Computed values

- tetragonal Ag$_3$Ni (P4/mmm, No. 123): GGA-PBE (remark: doubtful: it includes the strain energy of another functional's geometry) enthalpy of formation 0.18 eV/atom
- tetragonal GeF$_2$ (germanium difluoride) (P4$_1$2$_1$2, No. 92): GGA-PBE (remark: doubtful: it includes the strain energy of another functional's geometry) enthalpy of formation -2.08 eV/atom [measured: GeF2 (P212121): formation enthalpy -157.35 kcal/mol (298 K)]
- alpha-PbO2-type stannic oxide (Pbcn, No. 60): PBE+D3 (remark: doubtful: it includes the strain energy of another functional's geometry) enthalpy of formation -1.49 eV/atom [measured: SnO2 (tetragonal, P42/mnm): formation enthalpy -580.7 kJ/mol (298 K)]
- orthorhombic Cu$_4$Li$_3$NaO$_4$ (Imm2, No. 44): GGA-PBEsol enthalpy of formation -1.10 eV/atom